Computed values

compound; symmetry; system; functional; remark; result
LiNbO2; P63/mmc; Sn substituting for Nb, 1 in 8; HISS; -; "calculated widest gap near the Fermi level 1.427 eV; net spin moment of the cell 1 μB; largest spin moment on one atom 0.099 μB"
ZrI2; -; neutral Zr vacancy in a sheet, iodine-rich, 36 atoms/cell; DFT (r2SCAN); doubtful: it includes the strain energy of another functional's geometry; formation energy -2.3 eV
Bi5S8; F-43m; neutral S vacancy (4-fold site), 26-atom cell; DFT (r2SCAN); -; density of states within about 0.4 eV of the Fermi level 0.006 states/eV per atom
HfZrGa2; No. 109; (110) facet, 4.1 Å slab; DFT (r2SCAN); doubtful; ionization potential 4.5 eV
BaNiSi; No. 64; -; DFT (r2SCAN); -; volume 24 Å³ per atom
Hf2AsP; No. 160; -; DFT (r2SCAN); -; calculated band gap 0.0 eV
Li2TlI3; No. 115; Hg substitutional on Tl, 1 of 4 replaced; optB86b-vdW; -; "calculated widest gap near the Fermi level 1.760 eV; calculated gap between filled and empty levels 0.000 eV"
Cd3Zn2Te4Se; No. 8; -; GAM; -; volume 34 Å³ per atom
CsKPdH2; No. 107; (110) facet, 9.0 Å slab; hybrid DFT (HSE06); -; calculated band gap 1.9 eV
LuTaO4; No. 13; -; CAM-B3LYP; doubtful: the result may owe much to the strain of another method's geometry; "calculated widest gap near the Fermi level 9.206 eV; calculated gap between filled and empty levels 9.206 eV"
Hf3NbS8; No. 164; P substitutional on S (site 3 of 4), 1 of 24 replaced; r2SCAN+D3(BJ); -; "lattice constant a 3.567 Å; lattice constant c 23.34 Å; mean distance from the doped site to its 3 nearest neighbours 2.541 Å; change in volume per atom -0.758 %"
Pd3Tl2Se2; No. 166; -; hybrid DFT (HSE06); -; "elastic constant C33 61.16 GPa; elastic constant C44 17.75 GPa; Poisson's ratio (Hill average) 0.384; longitudinal speed of sound in a polycrystal 2.616 km/s; transverse speed of sound in a polycrystal 1.134 km/s; elastic Debye temperature 137.8 K"
Sb4SeTe5; No. 44; (100) facet, 4.3 Å slab; r2SCAN+D4; doubtful; density of states within about 0.2 eV of the Fermi level 0.342 states/eV per atom
Si27PC4; No. 1; closely spaced impurity pair; hybrid DFT (HSE06); -; density of states within about 0.4 eV of the Fermi level 0.115 states/eV per atom
CdAl4As4Se; No. 160; (11-20) facet, 8.1 Å slab; hybrid DFT (HSE06); -; calculated band gap 2.1 eV
Ti5Cu; Cmmm; (100) surface, 6.0 Å film; DFT (r2SCAN); -; surface energy 1.9 J/m²
RbCrF6; R-3; (11-20) surface, 7.5 Å film; DFT (PBEsol); -; largest spin moment on one atom 0.817 μB
Cr2SbTe6; No. 162; (11-20) facet, 7.0 Å slab; DFT (PBEsol); not the ground state; surface energy 0.5 J/m²
RhNiCuZn; No. 216; (110) facet, 8.2 Å slab; DFT (LDA); -; net magnetic moment 0.1 μB per atom
Mn2FeNi2; No. 12; -; MACE-MPA-0 (machine-learned potential); -; volume 11 Å³ per atom
Ag3CuZn12; P4/mmm; Hg substituting for Ag (site 2 of 2), 8.33% Hg; DFT (PBEsol); -; density of states within about 0.4 eV of the Fermi level 0.267 states/eV per atom
Co5Se8; No. 216; (001) facet, 9.7 Å slab; hybrid DFT (HSE06); -; work function 5.4 eV
IrAg2Zn8; Immm; (001) surface, 17.0 Å film; DFT (LDA); -; work function 4.0 eV
CaIrNiP2; No. 119; C substitutional on P, 1 of 10 replaced; DFT (r2SCAN); -; density of states within about 0.4 eV of the Fermi level 0.463 states/eV per atom
NbVI6; No. 162; neutral Li in an interstitial position, 24-site supercell, all Δμ = 0 relative to the elemental phases; r2SCAN+D3(BJ); -; formation energy -2.0 eV
La3Zn2Al; -; (110) film, about 13 Å thick, with Ga for the outermost Al; hybrid DFT (HSE06); -; work function 3.0 eV
Li2CaZrAs4; No. 99; -; optB88-vdW; -; density of states within about 0.4 eV of the Fermi level 0.261 states/eV per atom
ScRhPtZn; No. 216; -; DFT (r2SCAN); -; formation energy -0.9 eV per atom
Mg2ZnGa9; No. 123; neutral Mg vacancy, 24-atom supercell; DFT (r2SCAN); -; density of states within about 0.4 eV of the Fermi level 0.336 states/eV per atom
PtAsN; No. 198; -; hybrid DFT (HSE06); -; calculated band gap 1.5 eV
Ga6AlAs6Sb; R3m; neutral As vacancy (site 5 of 6), 42-atom cell, from the pure elements; rev-vdW-DF2; doubtful: it includes the strain energy of another functional's geometry; formation energy 2.8 eV
Mg3HgTe2Se2; No. 35; -; PBE0; -; calculated band gap 2.5 eV